Compound & Space group & Case & Functional & Remark & Result \\
\hline
AsS & Pbcn, No. 60 & interstitial F & r²SCAN+rVV10, against HSE06's band edges & - & donor ionisation energy (EC − ED) 0.57 eV; EA − EV 0.64 eV; depth of the defect's deepest level from the nearer band edge 0.57 eV \\
In₂GeSe & I4̄2d, No. 122 & - & r²SCAN & - & ρ_calc 5.34 g cm⁻³; energy relative to competing phases 0 meV per atom; cohesive energy Ec 3.14 eV/atom \\
FeAl₆ & Cmcm, No. 63 & - & r²SCAN & - & E_surf for the lowest-energy termination of the most easily formed face 1.14 J m-2 \\
Sc₃IrO₆ & R3̄, No. 148 & - & r²SCANh & - & volume 12 Å³/atom \\
HfNi2Si3 & I4/mmm & (114) surface & BEEF-vdW, on RPBE's structures & - & BEEF-vdW hydrogen adsorption energy E_ads -0.67 eV \\
Sr₂Cu₆As₅(107) surface & I4/mmm, No. 139 & - & r²SCAN & - & E_surf 0.5 J m-2 \\
BaHf₇AsO₁₆ & P1, No. 1 & - & r²SCAN0 & the magnetic order is undecided & maximum local magnetic moment 0.15 μB; μ_0M_s 0.04 T; energy change from FM to the most stable non-FM ordering 0.0 meV per magnetic atom \\
YInSe₃ & I4₁/amd, No. 141 & - & HSE & - & volume 30 Å³/atom \\
Ta₅Nb₂W₅(010) surface & C2/m, No. 12 & - & the study of adsorption in HSE06 (starting from r²SCAN's structures) & - & HSE06-calculated oxygen adsorption energy ΔE_O -2.547 eV \\
4H-BaRhO₃ & P6₃/mmc, No. 194 & - & r²SCAN & - & elastic shear modulus 54 GPa; Young's modulus 140 GPa \\
La₈Ag₇AuO₁₆(21̄1) surface & P1̄, No. 2 & - & r²SCAN & - & E_surf 0.6 J m-2 \\
SrAu₄Cd₂(312) surface & I4/mmm, No. 139 & - & r²SCAN & - & E_surf 0.8 J m-2 \\
Sr₂ScRuO₆ & C2/m, No. 12 & - & r²SCAN & - & volume 13 Å³/atom \\
TiGeO₄ & Cmmm, No. 65 & - & HSE & - & calculated direct gap Eg^dir 2.90 eV \\
ZrTi₂N & P6₃/mmc, No. 194 & - & r²SCAN & - & volume 15 Å³/atom \\
HgIn₂Te & R3̄m, No. 166 & - & r²SCAN+rVV10 & - & bulk modulus 36 GPa \\